Calculated properties

formula	case	functional	remark	result
the reaction SiH(CH3)3* → SiH(CH3)2* + CH3* on Mo(110) precovered with 8.0 Cl per nm²	1.12 nm² cell	rev-vdW-DF2	this method missed its lab check on clean surfaces' barriers; the barrier may be too high, as the path starts above the reactants' lowest state; the layer rearranges into a higher form than its reference, and a lower one may exist	activation barrier from the adsorbed reactant 2.35 eV; energy of the transition state relative to the gas-phase reactant 1.99 eV; energy of the transition state less that on the clean surface, both relative to the gas 1.74 eV
reaction Ru(cymene)(chd)* → Ru(cyclo[C(CH(CH3)2)CHCHC(CH2)CHCH])(chd)* + H* on Ru(0001) precovered with 5.0 O per nm²	1.59 nm² cell, chd: 1,3-cyclohexadiene, cymene: p-cymene	r²SCAN+rVV10//rev-vdW-DF2	the same calculation in rev-vdW-DF2 missed its lab check on clean surfaces' barriers	activation barrier from the adsorbed reactant 0.32 eV; energy of the transition state less that on the clean surface, both relative to the gas 0.48 eV
the reaction CHCHCCH* → CHCCHC* + H* on Ir(100)	-	RPBE//rev-vdW-DF2	-	activation barrier from the adsorbed reactant 0.87 eV
Rh(cod)* → Rh* + cod* on Rh(100)	cod: 1,5-cyclooctadiene	rev-vdW-DF2	this method missed its lab check; the path may rise further; only an estimate, as no saddle converged	activation barrier from the adsorbed reactant 1.54 eV
reaction tmm* → CH2CCH2* + CH2* on Al-terminated NiAl(100)	tmm: trimethylenemethane	rev-vdW-DF2	this method missed its lab check	activation barrier from the adsorbed reactant 2.05 eV
reaction cyclo[C(CH3)(NCH3)N(CH3)SiH2]* → SiH2C(CH3)(NCH3)2* on Ni/Si-terminated NiSi(010) (axes b < a < c)	-	rev-vdW-DF2	this method missed its lab check; a bond is so stretched that an adsorbate may be little more than its pieces; the barrier may be far too high, as the path may not begin at the reactant's lowest pose; only an estimate, as no saddle converged	activation barrier from the adsorbed reactant 0.34 eV